Calculated properties

According to DFT-HSE06, Ba2SmCu3O6 in P4/mmm (remark: 4f levels left out) has a calculated band gap of 2.29 eV. According to DFT-HSE06, BaHgOsO6 in C2 has a calculated band gap of 2.40 eV. At the DFT-r2SCAN level, Nb6MoRh in Pm-3 shows a calculated band gap of 0.00 eV. At the r2SCAN+rVV10 level, Rb4AgCl6 in P4/mnc shows a calculated band gap of 0.43 eV. At the DFT-HSE06 level, C12H32Se2Si4 in P-1 shows a calculated band gap of 4.52 eV. At the DFT-HSE06 level, CaCoO3 in P-1 shows a calculated band gap of 2.81 eV. According to r2SCAN+rVV10, C12H13NO4 in P-1 has a calculated band gap of 2.42 eV. At the DFT-r2SCAN level, Na3Tl(TeO3)2 in P-3 shows a calculated band gap of 2.99 eV.